First-principles data

When V_{N} in antiperovskite BiCa₃N is calculated with HSE (remark: further charges may be stable), the (2+/+) double donor level above the valence band is 0.37 eV, the (2+/+) double donor level below the conduction band is 0.68 eV, the (+/0) donor level above the valence band is 1.05 eV and the (+/0) donor level below the conduction band is 0.00 eV.
When Wᵢ in O₁₁P₂W₂ (Pnma, No. 62) is calculated with r²SCAN with HSE06 band edges, the (4+/3+) transition level above the valence band is 2.72 eV and the (4+/3+) transition level below the conduction band is 1.24 eV.
When Zn_{Cu} in Cu₃KTe₂ (C2/m, No. 12) (Wyckoff position 4i (0.09, 0, 0.41)) is calculated with HSE, the (+/0) donor level above the valence band is 0.76 eV, the (+/0) donor level below the conduction band is 0.59 eV, the (0/−) acceptor level above the valence band is 0.97 eV and the (0/−) acceptor level below the conduction band is 0.39 eV.
When Ge_{Ta} in B-O₅Ta₂ is calculated with HSE, the (+/0) donor level above the valence band is 0.82 eV, the (+/0) donor level below the conduction band is 3.89 eV, the (0/−) acceptor level above the valence band is 1.05 eV and the (0/−) acceptor level below the conduction band is 3.65 eV.
We ran DD-RSH-CAM on Al_{Sb} in Al₂Cs₃Sb₃ (P2₁/m, No. 11) (atomic position 2e: 0.32, 0.25, 0.46) and found that its (−/2−) double acceptor level above the valence band is 1.34 eV and its (−/2−) double acceptor level below the conduction band is 0.11 eV.
When Mg on Cu's site in Cu2ZnSiS4 (Pmn21) is calculated with r²SCAN with HSE06 band edges, the (+/−) transition level above the valence band is 2.46 eV and the (+/−) transition level below the conduction band is 0.21 eV.
We ran HSE on interstitial S in α-YSF (P4/nmm) (remark: further charges may be stable) and found that its (4+/2+) transition level above the valence band is 0.23 eV, its (4+/2+) transition level below the conduction band is 2.05 eV, its (2+/0) transition level above the valence band is 0.70 eV and its (2+/0) transition level below the conduction band is 1.58 eV.
When F on O's site in Y3ONS2 (C2/m) is calculated with r²SCAN with HSE06 band edges (remark: further charges may be stable), the (+/0) donor level above the valence band is 3.16 eV.